| Crystal | Space group | Case | Method | net magnetic moment μ [μ_B/atom] |
|---|---|---|---|---|
| tetragonal Ni2FeMo | P4/mmm | - | PBE | 0.9 |
| hexagonal Ru3NaSi2 | P6/mmm | - | r2SCAN | 0.4 |
| trigonal Cu2Ni4PtCo | P3m1 | - | PBEsol | 0.5 |
| tetragonal CrZrN2 | P4/mmm | - | PBE | 0.7 |
| cubic CoRhMn2 | Fm-3m | - | PBE | 2.0 |
| orthorhombic Ni2Pt3PdFe2 | Pmmm | - | TPSS | 1.2 |
| monoclinic Nb2Fe2Zn2O9 | Cc | - | r2SCAN | 0.5 |
| monoclinic NiLiP2O7 | C2 | (100)-plane biaxial strain: -1.6% | PBEsol | 0.1 |
| orthorhombic Mn2PAs | Pmn21 | (001)-plane biaxial strain: +3% | PBEsol | 0.8 |
| cubic Ga4Mn | Im-3m | (001)-plane biaxial strain: +2.4% | PBE | 0.0 |
| MnSe | R-3m | +2% biaxial strain in the (11-20) plane, other dimensions held | HSEsol | 0.0 |
| monoclinic FePt2CuO4 | C2/m | - | PBE | 0.1 |